Computed values

PET-OMat-S (machine-learned potential) gives trigonal FeMo2 (No. 164) (P-3m1 order with 50% unlike pairs) a configurational energy relative to the ordered P-3m1 structure containing 67% unlike pairs of -3.540 meV per atom.